DFT results

| formula | space group | case | functional | remark | result |
|---|---|---|---|---|---|
| GaAlSb2 | #160 | - | hybrid DFT (HSE06) | - | calculated least direct gap 0.99 eV |
| TbCu2In | Fm-3m | - | r2SCAN+rVV10 | - | bulk modulus 100 GPa |
| Mg2Ga2Te5 | #5 | temperature: 300, grain: 50 | hybrid DFT (HSE06) | - | lattice thermal conductivity in its best direction at 300 K by the Boltzmann equation in HSE06 5.05 W/(m K); mean lattice thermal conductivity with one isotope of each element at 300 K by the Boltzmann equation in HSE06 3.90 W/(m K); share of the heat-carrying phonons' scattering that is by four-phonon collisions at 300 K by the Boltzmann equation in HSE06 9.4 %; free path beyond which half of the heat is carried at 300 K by the Boltzmann equation in HSE06 87.5 nm; lattice thermal conductivity along a at 300 K by the Boltzmann equation in HSE06 4.75 W/(m K); lattice thermal conductivity along b at 300 K by the Boltzmann equation in HSE06 3.59 W/(m K) |
| CaBi2Te4 | #166 | - | r2SCAN+rVV10 | - | lattice thermal conductivity in its best direction at 300 K by the Boltzmann equation in r2SCAN 2.76 W/(m K) |
| MgGeN2 | #122 | - | DFT (r2SCAN) | - | volume 11.7 Å³/atom |
| HgCd2Te3 | #9 | (101) surface plane | DFT (r2SCAN) | - | surface energy 0.23 J/m2 |
| Ag2CuSbSe4 | I-4 | - | hybrid DFT (HSE06) | - | calculated least direct gap 0.30 eV |
| InSnTe2 | #166 | - | r2SCAN+rVV10 | - | calculated band gap 0.00 eV |
| Sc2Pd3Si2 | Pbam | - | DFT (r2SCAN) | - | shear modulus 77 GPa; Young's modulus 197 GPa |
| NbGeH | #187 | - | DFT (r2SCAN) | - | bulk modulus 167 GPa |
| Zr4Co2In5 | #10 | - | DFT (r2SCAN) | - | density 7.86 g/cm³; energy above competing phases -8 meV/atom; cohesive energy 4.42 eV/atom; states at Fermi level 0.34 per eV per atom |
| Co3Se8 | R-3 | - | DFT (r2SCAN) | - | density 6.73 g/cm³; energy above competing phases 11 meV/atom; cohesive energy 3.39 eV/atom; states at Fermi level 0.14 per eV per atom |
| Ti2GaN MAX phase | - | - | DFT (r2SCAN) | - | product of λ and the phonons' mean square energy in r2SCAN, with any correction for spin-orbit coupling 414 meV²; logarithmic mean energy of the phonons that couple in r2SCAN, with any correction for spin-orbit coupling 28.2 meV |
| NbRuSb half-Heusler | - | (331) surface plane | DFT (r2SCAN) | may be polar | surface energy 2.12 J/m2 |
| monoclinic SrNb2O6 | - | - | DFT (r2SCAN) | - | lattice thermal conductivity along a at 300 K by the Boltzmann equation in r2SCAN 4.99 W/(m K); lattice thermal conductivity along b at 300 K by the Boltzmann equation in r2SCAN 3.65 W/(m K); lattice thermal conductivity along c at 300 K by the Boltzmann equation in r2SCAN 3.65 W/(m K); free path beyond which half of the heat is carried at 300 K by the Boltzmann equation in r2SCAN 22.4 nm; mean lattice thermal conductivity with one isotope of each element at 300 K by the Boltzmann equation in r2SCAN 4.10 W/(m K); share of the heat-carrying phonons' scattering that is by four-phonon collisions at 300 K by the Boltzmann equation in r2SCAN 4.0 % |
| Cu2ZnSiTeSe3 | #8 | - | ensemble Monte Carlo (on r2SCAN's valleys corrected by HSE06) | - | drift velocity of electrons at 100 kV/cm 0.83 10⁷ cm/s |